ligand-exchange equilibrium [Sb(OH)3] + C2H8O7P2 ⇌ [Sb(C2H6O7P2)(OH)(H2O)] + H2O in water, ligand, in any protonation state: 1-hydroxyethane-1,1-diphosphonate by LC-ωPBE-D3(BJ)/SMD//B3LYP-D4 with no outer waters (remark: not checked against measurements, and ωB97M-V/SMD's mean absolute error on binding constants is 8.1 log units) -> log K at 25 °C 7.8
gaseous MoCl2(CO)⁻, quartet, anion of: carbonyldichloromolybdenum by PBE0-D3(BJ)//ωB97X-D3(BJ) -> electronic energy difference E(doublet) − E(quartet) 0.24 eV
Cu_4 adsorbed on pristine rutile TiO2(110), unreacted with the surface by r2SCAN+rVV10 (remark: this method missed its lab check; depends on the slab's thickness) -> energy of the heaped or upright form less the flat-lying form 0.14 eV
ZrCp(NMe2)3 adsorbed on fluorinated wurtzite ZnO(10-10), with 11.9 F per nm², coverage 0.50 per nm², intact by r2SCAN+rVV10 (remark: the surface is metastable, as it has a lower form; a bond of the surface opens) -> shortest Zr-F bond length between adsorbate and surface 2.21 Å, shortest N-Zn bond length between adsorbate and surface 1.93 Å, largest Zr-N bond length change, adsorbed minus free molecule 0.290 Å, largest Zr-C bond length change, adsorbed minus free molecule -0.055 Å, largest C-N bond length change, adsorbed minus free molecule 0.035 Å
ruthenocene on clean Mo(110), coverage 0.89 per nm², intact by r2SCAN+rVV10 (remark: partly dissociated, with a bond stretched by over 18%) -> net charge of the adsorbed species by Bader partitioning -1.82 e, work function change upon adsorption -1.11 eV
amorphous In-Zn oxide (In:Zn = 2:1), O atom (bonded to 2 In and 2 Zn; 3.15 Å from the defect) at interstitial H (charge +1; as a hydroxyl; nearest metals Zn at 2.3 Å, In at 2.6 Å, In at 2.7 Å, In at 2.8 Å and In at 2.8 Å) by LAK on r2SCAN geometries (remark: such values missed their lab check; a learned potential made the glass) -> ¹⁷O QCC (C_Q) 1.31 MHz
neutral Mn atom interacting with a neutral As atom in vacuum, lowest electronic state found, spin-unrestricted by scalar-relativistic CCSD(T) (remark: less sure, as one determinant describes the pair poorly; unlike r2SCAN's) -> net number of unpaired electrons at 1 Å 0.00
one Ru atom on free-standing monolayer 1T-PtSe2 with two Se vacancies, one in each face and as close as they can be by r2SCAN+rVV10 (remark: not checked against measurements; leaving the opening costs more) -> trans-sheet penetration energy barrier measured from the as-landed position 1.29 eV
antipolar Pbca ZrO2 co-doped with 12.5% Y on the cation sublattice and 6.25% F on the anion sublattice, stress-free, one quasi-random Zr28Y4O60F4 cell by HSE06 on r2SCAN+rVV10 geometries (remark: not checked against measurements) -> highest occupied level relative to that of the polar Pca2_1 phase, aligned at the anions -0.07 eV, conduction band edge relative to that of the polar Pca21 phase, with levels aligned at the anions -0.14 eV
neutral H atom interacting with a neutral Ni atom in vacuum, lowest electronic state found, relative to the separate atoms by scalar-relativistic MP2 (remark: not checked against measurements) -> potential energy of interaction with the atoms 0.6 Å apart 29.79 eV, potential energy of interaction with the atoms 0.7 Å apart 15.62 eV, potential energy of interaction with the atoms 0.8 Å apart 7.871 eV, potential energy of interaction with the atoms 0.9 Å apart 3.368 eV, potential energy of interaction with the atoms 1 Å apart 0.624 eV
a-InGaZnO (In:Ga:Zn = 5:1:6), O atom (bonded to 2 In and 2 Zn; 3.23 Å from the defect) at an O vacancy (charge +2; the missing O was bonded to 2 In and 2 Zn; nearest metals In at 2.5 Å, Zn at 2.6 Å, Zn at 2.6 Å, Zn at 2.6 Å and In at 2.7 Å) by r²SCAN (remark: such values missed their lab check; a learned potential made the glass) -> ¹⁷O QCC (C_Q) 3.46 MHz, electric-field-gradient (EFG) asymmetry η 0.64
a-InGaZnO (In:Ga:Zn = 3:1:2), Zn atom (bonded to 4 O at 1.91 to 2.09 Å), defect-free, quenched sample 7 by HSE06 on r2SCAN geometries (remark: such values missed their lab check; a learned potential made the glass; the sign means little, as η is near 1) -> electric quadrupole interaction constant C_Q(⁶⁷Zn) -23.9 MHz
amorphous In-Ga-Zn oxide (In:Ga:Zn = 2:1:1), O atom (bonded to 1 In, 1 Ga and 2 Zn; 3.09 Å from the defect) at interstitial H (charge -1; as a hydroxyl; nearest metals In at 2.5 Å, In at 2.7 Å, Zn at 2.8 Å, Zn at 2.8 Å and In at 2.9 Å) by LAK on r2SCAN geometries (remark: such values missed their lab check; a learned potential made the glass; the structure isn't a minimum in HSE06; metals trap two of the electrons, and in HSE06 such forms are almost never as stable as charge +1; includes a lasting rearrangement of the glass) -> ¹⁷O QCC (C_Q) 3.81 MHz
CH3I/Ni(111) adsorption system by detailed balance with unit sticking on optB88-vdW//rev-vdW-DF2 (remark: the same calculation in rev-vdW-DF2 missed its lab check on binding energies) -> common logarithm of the desorption rate coefficient k_des in s⁻¹ at 200 °C 5.3, common logarithm of the desorption rate coefficient k_des in s⁻¹ at 300 °C 6.9, common logarithm of the desorption rate coefficient k_des in s⁻¹ at 400 °C 8.0
an O vacancy in a stack of amorphous ZrO2 between TiN(001) electrodes with 5.2 more O per nm², 1.9 Å from the electrode's outer plane at interface 1, at a site bonded to 1 Ti + 2 Zr, 8.6×10¹³ per cm² by LAK (remark: one site in one model; only metastable here; includes a wider rearrangement of the stack; only its sign was checked against measurements) -> electron barrier shift (positive for an increase in effective work function) -0.20 eV
amorphous SiO2 with 4.1 OH per nm², surface O atom (bonded to Si; accepting an H bond from N, accepting an H bond from O; 0.4 Å below the adsorbate-free surface's top heavy atom) beside reacted Al(NMe2)3 (turned into C6H20AlN3 (with H2 from the slab, on O)), coverage 0.69 per nm² by HSE06 ΔSCF on r2SCAN+rVV10 geometries (remark: its lab check passed, but had no case like this; one small patch, and a learned potential made the glass; the surface is metastable, as it has a lower form; other products may be lower) -> O 1s core-electron binding energy (CEBE) from the adsorbate-free substrate's vacuum level on a scale anchored to one measured line 535.60 eV, O 1s binding energy shift relative to the substrate peak -2.57 eV
amorphous In-Ga oxide (In:Ga = 3:1), O atom (bonded to 2 In and 1 Ga; to 2 In and 2 Ga without the defect; 2.48 Å from the defect) at an O vacancy holding one H (charge -1; as H on metal; the missing O was bonded to 2 In and 1 Ga; nearest metals In at 2.0 Å, In at 2.0 Å, In at 3.4 Å, In at 3.4 Å and In at 3.5 Å) by LAK on r2SCAN geometries (remark: such values missed their lab check; a learned potential made the glass; metals trap two of the electrons, and in HSE06 such forms are almost never as stable as charge +1) -> ¹⁷O QCC (C_Q) 4.14 MHz
the gas-phase reaction WF6 + SiH3NHSiH3 → W(N(SiH3)2)F5 + HF, second reactant: a molecular model of an imide bridge; surface modeled: silicon nitride by ωB97X-D3(BJ) -> length of the newly formed W–N bond in the first product 1.91 Å, MBO(W–N) for the new bond in the first product 1.27, first product's Hirshfeld charge on tungsten 0.93 e, distance between the newly bonded H and F atoms in the second product 0.93 Å, second-product Mayer bond order for the newly created H–F bond 0.97
the aqueous cleavage of the Si-Cl bond of Si(OSiH3)2(OH)-Cl (a cluster model of SiO2 with leftover Cl) by acid hydrolysis with H3O⁺, 3 further explicit waters, etchant at 1 mol/L, associative path by LC-ωPBE-D3(BJ)/SMD//B3LYP-D4 (remark: this method missed its lab check; probably too high, as the hydronium must stay beside the bond) -> ΔG(separated reactants → reactant complex) at 25 °C 36.7 kJ/mol, free energy of the Si–O bond-forming transition state TS1 relative to the isolated reactants at 25 °C 69.5 kJ/mol, G_rel of the intermediate (adduct, 25 °C, separated reactants as reference) 61.6 kJ/mol, relative Gibbs energy of TS2 (Si-Cl cleavage and H transfer, 25 °C, separated reactants = 0) 74.5 kJ/mol, Gibbs free energy change from the separated reactants to the product complex at 25 °C 36.5 kJ/mol
CCC/Ru(0001) adsorption system by rev-vdW-DF2 -> net charge of the adsorbed species by Bader analysis -1.07 e, adsorbate-induced work function change, one adsorbate per 1.02 nm² 0.06 eV, upper end of the adsorbate's harmonic vibrational spectrum 1403 cm^-1
gaseous Si2H5⁻, singlet, anion of: disilanyl radical by ωB97X-D3(BJ) -> ZPE correction 1.041 eV, min. harmonic vib. freq. 170 cm^-1, highest harmonic vibrational frequency 2108 cm^-1
amorphous In-Zn mixed oxide with a molar In-to-Zn ratio of 1:2, O atom (bonded to 2 In and 2 Zn at 1.98 to 2.18 Å), defect-free, quenched sample 2 by r2SCAN with semicore states (remark: such values missed their lab check; a learned potential made the glass) -> ¹⁷O QCC (C_Q) 3.07 MHz
an O vacancy near the interface of amorphous Al2O3 on amorphous InGaZn4O7, 5.0 Å into the amorphous InGaZn4O7 from interface 2, at a site bonded to 1 Ga + 3 In + 1 Zn by HSE (remark: one site in one model; the glass itself may hold the carrier; not converged with the cell's size; a lower structure may be missing; this method missed its lab check; includes rebonding) -> ΔQ = (Σ mi ΔR_i²)^½ between charge states +2 and 0 16.8 amu^½ Å
cyclo[C(CCH2)CHCHCHCH] adsorbed on Al/Ir-terminated IrAl(110) by detailed balance with unit sticking on RPBE//rev-vdW-DF2 (remark: the same calculation in rev-vdW-DF2 missed its lab check on binding energies) -> common logarithm of the desorption rate coefficient k_des in s⁻¹ at 200 °C 6.8, common logarithm of the desorption rate coefficient k_des in s⁻¹ at 300 °C 9.1, common logarithm of the desorption rate coefficient k_des in s⁻¹ at 400 °C 10.7
amorphous InGaZnO4 of low density (4.75 g/cm³), O atom (neighbours Zn at 2.05 Å (which has 4 O), In at 2.17 Å (5 O), In at 2.19 Å (3 O), In at 2.30 Å (6 O); 2.94 Å from the defect) at an O vacancy (charge 0; the missing O was bonded to 2 In and 1 Zn; nearest metals In at 1.8 Å, Zn at 2.2 Å, In at 2.5 Å, Ga at 3.3 Å and In at 3.6 Å) by LAK on r2SCAN geometries (remark: such values missed their lab check; a learned potential made the glass; includes a lasting rearrangement of the glass) -> ¹⁷O QCC (C_Q) -2.50 MHz, electric-field-gradient (EFG) asymmetry η 0.41
2H-AlN, N-on-Al antisite defect, net spin 1 μB at charge +1 and 0 μB at charge 0 by HSE (remark: the carrier changes its orbital on the way; such barriers missed their lab check, and real ones can be far lower) -> hole capture barrier from Marcus theory (initial charge state 0) 0.21 eV
SiH2SiH2 adsorbate on the Co/Si-terminated CoSi2(110) facet by RPBE//rev-vdW-DF2 (remark: the same calculation in rev-vdW-DF2 missed its lab check) -> E_form using SiH4 gas and H2 gas as references -1.14 eV
Al at the Σ13 (431)[-111] STGB in fcc Cu, substituting on the most compressed Cu site, one solute atom per 0.98 nm² by r²SCAN (remark: this method missed its lab check) -> energy of the segregated solute minus that of the solute on a substitutional site in bulk Cu 0.01 eV
clean Ir(111), surface Ir atom (bonded to 9 Ir, and to O of the adsorbate; 0.1 Å above the adsorbate-free surface's top heavy atom) beside intact adsorbed AlMe2(OiPr), coverage 0.98 per nm² by r2SCAN on r2SCAN+rVV10 geometries (remark: partly dissociated, with a bond stretched by over 18%) -> ground-state partial charge on Ir from Bader analysis 0.12 e, Bader charge of Ir with the core hole (hole charge included) -0.04 e
amorphous Ga2O3, reaction Ga-O + H2O → Ga-OH + H-O of one molecule with one Ga-O bond, at one 1.79 Å bond picked for a low product, with the attacked Ga bonded to 4 O, and the leaving O to 2 Ga at an angle of 103° to the bond by rev-vdW-DF2 on r2SCAN+rVV10 geometries (remark: barely checked against measurements; a learned potential made the glass; other bonds change too; probably about 0.2 eV too low, to judge by coupled cluster on molecules; the search is unsure in glasses with a metal; includes the molecule's move from another atom, where it may react more easily; the attacked bond doesn't fully break) -> transition-state energy above the molecule's lowest state beside the bond 0.62 eV
the reaction TiH(NH2)Cl* → TiH(NH2)* + Cl* on N/Ti-terminated TiN(100) by harmonic transition-state theory on optB88-vdW//rev-vdW-DF2 (remark: the same calculation in rev-vdW-DF2 missed its lab check on barriers) -> log10 of the forward rate constant in s⁻¹ at 200 °C -0.1, log10 of the forward rate constant in s⁻¹ at 300 °C 2.1, log10 of the forward rate constant in s⁻¹ at 400 °C 3.7, log10 of the reverse rate constant in s⁻¹ at 300 °C, per site at unit coverages 10.8
rock-salt TiC (space group Fm-3m), interstitial H, in the lowest form on its migration path by r²SCAN (remark: not checked against measurements) -> trace of the relaxation volume tensor 2.6 Å3